When PdAg2P2O7 (C2/c) is calculated with r2SCAN+rVV10, the net spin moment is 0.00 μB per atom.
We ran HSE06 fit to orders on ErCrO3 (erbium orthochromite) (Pnma) (transition: Néel) and found that its Néel temperature in the mean-field approximation from a fit to HSE06 energies of magnetic configurations is 91 K, its paramagnetic Curie temperature θ_p by energy-mapping analysis with HSE06 is -93 K, its magnon bandwidth from HSE06 energy mapping is 16 meV and its spin-wave velocity v_sw from exchange constants fitted to magnetic orders in HSE06 is 5.7 km s⁻¹.
We ran the RPA on the volume (on r2SCAN's orbitals) on Ag3ZrTe4 (Pm) and found that its equilibrium volume V_0 within the random phase approximation (RPA) is 27.81 Å³/atom.
We ran r2SCAN+rVV10 on Sb3Te (Cmcm) and found that its calculated density is 6.68 g cm⁻³, its energy relative to competing phases is 93 meV/atom, its atomisation energy per atom is 2.68 eV atom⁻¹ and its density of states at the Fermi energy is 0.48 per eV per atom.
When half-Heusler RhScTe is calculated with HSE06, the calculated lowest direct bandgap is 1.07 eV.
We ran r2SCAN on the (010) surface of Zn11Zr3 (Immm) and found that its workfunction is 4.28 eV.
We ran r2SCAN on In4Sc2O9 (P-3c1) and found that its net spin moment is 0.00 μB per atom.
We ran G0W0@r2SCAN (with r2SCAN's spin-orbit coupling added) on InGeTe3 (R-3) and found that its calculated G0W0+SOC direct band gap is 1.13 eV and its calculated difference between the direct and fundamental band gaps (G0W0+SOC) is 0.06 eV.
When NbAs2 (niobium diarsenide) (C2/m) is calculated with PBEsol+DMFT at 600 K with a fixed double counting, the percentage of magnetic-ion-derived states at the poorer edge of the DMFT gap E_g, reported as 0 if E_g is zero or set by a wide band is 0.00 %.
We ran r2SCAN on NbTi2C3 (P-3m1) and found that its calculated density is 5.91 g cm⁻³, its energy relative to competing phases is 10 meV/atom, its atomisation energy per atom is 7.33 eV atom⁻¹ and its density of states at the Fermi energy is 0.26 per eV per atom.
When HfGeO4 (I41/a) is calculated with r2SCAN, quasi-harmonic to first order, the r2SCAN-calculated average linear thermal expansivity at T = 300 K is 4.7 ppm/K, the mean linear CTE (300–1000 K, r2SCAN) is 6.0 ppm/K, the r2SCAN Grüneisen parameter γ at 300 K is 1.13 and the isochoric temperature derivative of pressure at 300 K from r2SCAN is 3.24 MPa/K.
When Cu2VO5 (P21/c) (double counting: following, bands: r2scan, kelvin: 600) is calculated with r2SCAN+DMFT at 600 K, paramagnetic, the paramagnetic DFT+DMFT gap is 0.0 eV, the maximum persistent local moment μ_loc (one Cartesian component, paramagnetic DMFT) is 0.60 Bohr magnetons and the largest equal-time local moment ⟨m_z²⟩^(1/2) from dynamical mean-field theory (DMFT) is 0.91 Bohr magnetons.
When BeZnGe2N4 (Pc) is calculated with r2SCAN, the formation energy is -0.53 eV atom⁻¹.
When rock-salt yttrium monobismuthide is calculated with r2SCAN+D4, the B_0 is 60 GPa.
When the (11-22) surface of Al3Zr5N (P63/mcm) is calculated with r2SCAN, the surface energy per unit area is 1.78 J/m2.
When Al2InP3 (Cc) is calculated with HSE06, the calculated band gap is 2.31 eV.
When Nb5Ta (Cmmm) is calculated with the RPA on a reaction (on r2SCAN's orbitals), the exothermicity of H2 uptake (RPA) is 1.01 eV per molecule.
When SrLaPd (Pnma) is calculated with r2SCAN+rVV10, the formation energy is -0.46 eV atom⁻¹.
We ran r2SCAN on the (211) surface of Nb4FeP (P4/mcc) and found that its workfunction is 4.12 eV.
When AlHfCo2 (Fm-3m) is calculated with r2SCAN, the cell volume per atom is 13.7 Å³/atom.
When AlZnAsS (R3m) is calculated with HSEsol, the formation energy is -0.79 eV atom⁻¹.
We ran r2SCAN on Bi2BeTi6 (P-62m) and found that its shear modulus is 60 GPa and its Young's modulus of elasticity is 150 GPa.
We ran r2SCAN on K2NaOBr (P4/mmm) and found that its B_0 is 26 GPa.
We ran r2SCAN on rock-salt-derived NbMg2N3 (C2/m) and found that its calculated density is 4.88 g cm⁻³, its energy relative to competing phases is 17 meV/atom and its atomisation energy per atom is 5.26 eV atom⁻¹.